Calculated properties

PBE run on W3MoO12 (Amm2), F on the O site (site 1 of 5), 1 out of 24 finished: cell length a = 5.350 Å, unit cell dimension b = 10.70 Å, ΔV/V (per-atom volumes) = -0.951 %
PBEsol run on Ga2InSb3 (P3m1), Sn substituting for In, 1 in 4 finished: cell length a = 4.450 Å, lattice parameter c = 10.82 Å, mean dopant–neighbour distance over the 4 closest atoms = 2.829 Å, ΔV/V (per-atom volumes) = 1.059 %
PBEsol run on SrCdPI (Pmm2), Hg substituting for Cd, 1 in 8 finished: cell length a = 4.497 Å, unit cell dimension b = 4.989 Å, lattice parameter c = 6.885 Å, mean dopant–neighbour distance over the 2 closest atoms = 2.417 Å, ΔV/V (per-atom volumes) = 0.434 %
PBEsol run on ZrTaB4 (P6/mmm), Hf on the Zr site, 1 out of 4 finished: cell length a = 3.116 Å, lattice parameter c = 6.765 Å, mean dopant–neighbour distance over the 12 closest atoms = 2.504 Å, ΔV/V (per-atom volumes) = -0.424 %
r2SCAN run on CaMgF4 (P4/mmm), Sc substituting for Ca, 1 in 4 finished: cell length a = 3.625 Å, lattice parameter c = 5.245 Å, mean dopant–neighbour distance over the 8 closest atoms = 2.255 Å, ΔV/V (per-atom volumes) = -1.584 %
PBEsol run on Zn2SeTe (R3m), Bi on the Se site, doped with 14.3% bismuth finished: cell length a = 4.175 Å, lattice parameter c = 20.26 Å, mean dopant–neighbour distance over the 4 closest atoms = 2.655 Å, ΔV/V (per-atom volumes) = 1.950 %
PBE run on CdO (F-43m), In on the Cd site, 1 out of 16 finished: cell length a = 5.153 Å, mean dopant–neighbour distance over the 4 closest atoms = 2.113 Å, ΔV/V (per-atom volumes) = -0.031 %
PBE run on BaMg2Al2 (Cm), Si on the Al site (next to 3 Al and 3 Mg), 1 out of 12 finished: cell length a = 13.58 Å, unit cell dimension b = 4.456 Å, lattice parameter c = 10.26 Å, mean dopant–neighbour distance over the 6 closest atoms = 2.775 Å, ΔV/V (per-atom volumes) = -1.057 %